Formula  Space group  Case  measured  Functional  Remark  Result
BaSrAuAs  F-43m  -  -  r²SCAN+rVV10  -  mean on site force constant (Ba) 67 N/m; mean on site force constant (Sr) 49 N/m; mean on site force constant (Au) 28 N/m; mean on site force constant (As) 57 N/m
K2ZrO3  Pnma  electrons  -  r²SCAN with spin–orbit coupling  -  Seebeck coefficient at 600 K (doping 1e+18 per cm³) -505 μV/K; Seebeck coefficient at 600 K (doping 1e+19 per cm³) -309 μV/K; Seebeck coefficient at 600 K (doping 1e+20 per cm³) -133 μV/K; Seebeck coefficient at 600 K (doping 1e+21 per cm³) -43 μV/K
monoclinic Ba$_{2}$GeAs$_{2}$  P2$_{1}$/c, #14  -  -  HSE06 with spin–orbit coupling  -  undoped carriers of each sign (600 K) 1.6e+16 per cm³; undoped carriers of each sign (900 K) 6.4e+17 per cm³
monoclinic GdKGeS$_{4}$  P2$_{1}$, #4  for T = 300 K  -  r²SCAN+rVV10  -  median free path (heat carriers) 18 nm; median speed (heat carriers) 2.1 km/s; median lifetime (heat carriers) 7.7 ps
hexagonal In$_{2}$BP$_{3}$O$_{12}$  P6$_{3}$/m, #176  -  -  r2SCAN meta-GGA  -  rms displacement at 298 K (In, c) 0.072 Å; rms displacement at 298 K (In, perpendicular to c) 0.083 Å; rms displacement at 298 K (B, c) 0.093 Å; rms displacement at 298 K (B, perpendicular to c) 0.072 Å; rms displacement at 298 K (P, c) 0.086 Å; rms displacement at 298 K (P, perpendicular to c) 0.067 Å
tetragonal Sr$_{4}$GeTe$_{5}$  I4, #79  -  -  r2SCAN meta-GGA  -  powder d 20.9 pm/V; largest d with pump and harmonic polarised alike 33.2 pm/V; Miller ratio 0.110 pm/V
YbFe4P12  Im-3  -  band gap 0 eV (a metal, no gap)  r2SCAN meta-GGA  -  calculated band gap with spin-orbit coupling 0.00 eV
monoclinic RbMnF$_{4}$·H$_{2}$O  C2/c, #15  -  -  r²SCAN+U  -  rms displacement at 298 K (F, a) 0.141 Å; rms displacement at 298 K (F, b) 0.160 Å; rms displacement at 298 K (F, c) 0.171 Å
Y3VO7  C2221  -  -  r2SCAN meta-GGA  signs depend on the cell's orientation  second-harmonic coefficient (d14) 0.93 pm/V
monoclinic FeAg$_{2}$SiS$_{4}$  Pc, #7  -  -  r²SCAN and HSE06  signs depend on the cell's orientation  piezoelectric strain coefficient (d11) -6.7 pC/N; piezoelectric strain coefficient (d12) 5.0 pC/N; piezoelectric strain coefficient (d13) 2.9 pC/N; piezoelectric strain coefficient (d15) 0.3 pC/N; piezoelectric strain coefficient (d24) 2.3 pC/N; piezoelectric strain coefficient (d26) 8.4 pC/N
monoclinic CdCu$_{2}$GeTe$_{3}$S  Cm, #8  -  -  r²SCAN with spin–orbit coupling  The undoped crystal's own electrons and holes change the coefficient by 10 μV/K or more up to 10¹⁸ per cm³ at 300 K, up to 10¹⁹ at 600 K and up to 10²⁰ at 900 K, and the second set's often at heavier doping and lower temperature too. Those values, of which some even have their sign reversed, hang on the gap, and on giving electrons and holes the same relaxation time. r2SCAN usually makes a gap too narrow. HSE06 gives these bands a gap of 0.66 eV  undoped Seebeck coefficient with scattering by density of states (300 K) -177 μV/K; undoped Seebeck coefficient with scattering by density of states (600 K) -142 μV/K; undoped Seebeck coefficient with scattering by density of states (900 K) -116 μV/K
tetragonal ordered In$_{0.5}$Al$_{0.5}$P  P$\bar{4}$m2, #115  -  -  r2SCAN meta-GGA  -  thermal pressure at 300 K (a) 0.99 MPa/K; thermal pressure at 300 K (b) 0.99 MPa/K; thermal pressure at 300 K (c) 1.0 MPa/K
cubic InSrBaSbO$_{6}$  F$\bar{4}$3m, #216  -  -  r2SCAN meta-GGA  has imaginary modes  electronic permittivity 4.04; refractive index 2.01; birefringence 0.000; reflectance below the gap 0.113; electronic polarisability 16.7 Å³ per formula unit; highest polar longitudinal frequency 753 cm-1
tetragonal In$_{2}$SiTe  I$\bar{4}$2d, #122  -  -  HSE06 with spin–orbit coupling  -  undoped Seebeck coefficient with scattering by density of states (600 K) -829 μV/K; undoped Seebeck coefficient with scattering by density of states (900 K) -552 μV/K
orthorhombic Ce$_{4}$O$_{4}$S$_{3}$  Pbam, #55  for T = 300 K  -  r2SCAN meta-GGA  -  lattice thermal conductivity (a) 1.8 W/(m K); lattice thermal conductivity (b) 1.3 W/(m K); lattice thermal conductivity (c) 2.6 W/(m K)
cubic CsSrCl3  Pm-3m  -  -  HSE06 hybrid DFT  -  electronic permittivity 2.45; refractive index 1.56; birefringence 0.000; reflectance below the gap 0.048; electronic polarisability 13.8 Å³ per formula unit
monoclinic Ba$_{2}$As$_{2}$O$_{5}$  P2$_{1}$/c, #14  -  -  r2SCAN meta-GGA  -  nearest neighbours (As–O) 1.75 Å; nearest neighbours (Ba–O) 2.66 Å
tetragonal CuBS$_{2}$  I$\bar{4}$2d, #122  -  -  r2SCAN meta-GGA  -  electronic permittivity 7.79; ionic permittivity 1.28; refractive index 2.79; birefringence 0.048; reflectance below the gap 0.223; electronic polarisability 9.31 Å³ per formula unit
orthorhombic C$_{4}$H$_{14}$F$_{5}$N$_{2}$Sc  Ibam, #72  n-type carriers  -  r²SCAN with spin–orbit coupling  -  highest power factor over relaxation time (300 K) 20 ×10¹⁰ W/(m K² s); highest power factor over relaxation time (600 K) 27 ×10¹⁰ W/(m K² s); highest power factor over relaxation time (900 K) 28 ×10¹⁰ W/(m K² s)
orthorhombic Ca$_{2}$BN$_{2}$H  Pnma, #62  -  -  r2SCAN meta-GGA  -  mean phonon frequency (Ca) 203 cm-1; mean phonon frequency (B) 785 cm-1; mean phonon frequency (N) 512 cm-1; mean phonon frequency (H) 855 cm-1
PdPtF6  R-3  -  -  r2SCAN meta-GGA  -  percent change of axes for 1 percent of volume (a) 0.47; percent change of axes for 1 percent of volume (c) 0.07
LiBaSb  P63/mmc  -  -  r²SCAN with spin–orbit coupling  The undoped crystal's own electrons and holes change the coefficient by 10 μV/K or more up to 10¹⁸ per cm³ at 900 K, and the second set's often at heavier doping and lower temperature too. Those values hang on the gap, and on giving electrons and holes the same relaxation time. r2SCAN usually makes a gap too narrow. HSE06 gives these bands a gap of 1.04 eV  undoped conductivity over relaxation time (600 K) 0.0012 ×10¹⁸ per Ω m s; undoped conductivity over relaxation time (900 K) 0.039 ×10¹⁸ per Ω m s
orthorhombic lanthanum tantalum oxynitride  Fmmm, #69  -  -  HSE06 hybrid DFT  -  electronic permittivity 8.77; refractive index 2.96; birefringence 0.540; reflectance below the gap 0.245; electronic polarisability 11.3 Å³ per formula unit
monoclinic KSbB$_{2}$O$_{6}$  Cc, #9  -  -  r2SCAN meta-GGA  -  static dielectric constant 7.1